DFT results

Calculations on ZrMn6GaPb5 in P-6m2 (fixed ZrMn6GaGe5 cell) with r2SCAN yield a D(E) averaged from about 0.4 eV below to about 0.4 eV above EF of 0.352 states/eV per atom, a spin polarization near EF of 8.33 % and a largest local magnetic moment (spin contribution) of 2.232 Bohr magnetons. With vdW-DF3-opt2, we obtain for Ni2AuCuIn8 in P422 a D(E) averaged from about 0.4 eV below to about 0.4 eV above EF of 0.427 states/eV per atom. With r²SCAN+rVV10, we obtain for FeCo3Pt4Ni6 in Pm a D(E) averaged from about 0.4 eV below to about 0.4 eV above EF of 0.929 states/eV per atom, a spin polarization near EF of -67.15 % and a largest local magnetic moment (spin contribution) of 3.191 Bohr magnetons. Calculations on Co4Pd5PtNi2 in P1 (P1 order with 25% unlike pairs) with r2SCAN yield a D(E) averaged from about 0.4 eV below to about 0.4 eV above EF of 0.842 states/eV per atom, a spin polarization near EF of -64.82 %, a largest local magnetic moment (spin contribution) of 2.178 Bohr magnetons and an energy relative to the P1 ordering with 40% unlike pairs of -10.49 meV per atom. Calculations on FePb2C6As6 in P-31m with r²SCAN+rVV10 yield a D(E) averaged from about 0.4 eV below to about 0.4 eV above EF of 0.454 states/eV per atom. Calculations on Sn2CdS3 in Cmmm (Amm2 ordering) with rVV10 yield a D(E) averaged from about 0.4 eV below to about 0.4 eV above EF of 0.147 states/eV per atom. With HSE06, we obtain for Nb6Au7 in R-3m (on the lattice of Nb6Ni7) a D(E) averaged from about 0.4 eV below to about 0.4 eV above EF of 0.557 states/eV per atom. Calculations on MgZrRuRh in P-43m with r2SCAN yield a D(E) averaged from about 0.4 eV below to about 0.4 eV above EF of 0.449 states/eV per atom. With TASK, we obtain for Mn2Ir3Ge in P63/mmc (remark: not the ground state) a D(E) averaged from about 0.4 eV below to about 0.4 eV above EF of 0.561 states/eV per atom, a spin polarization near EF of 0.28 % and a largest local magnetic moment (spin contribution) of 4.342 Bohr magnetons. With PBEsol, we obtain for NaPrRuH6 in P42/mmc a D(E) averaged from about 0.4 eV below to about 0.4 eV above EF of 0.674 states/eV per atom, a spin polarization near EF of 99.98 %, a largest local magnetic moment (spin contribution) of 1.912 Bohr magnetons and an E − E(F-43m ordering) of 14.04 meV per atom. With r²SCAN+rVV10, we obtain for NiSi2P3 in Cm (Cm order) a D(E) averaged from about 0.4 eV below to about 0.4 eV above EF of 0.288 states/eV per atom. Calculations on Sc9Al3SO2 in P-3m1 (fixed Y9Al3SO2 cell) with PBEsol yield a D(E) averaged from about 0.4 eV below to about 0.4 eV above EF of 0.960 states/eV per atom.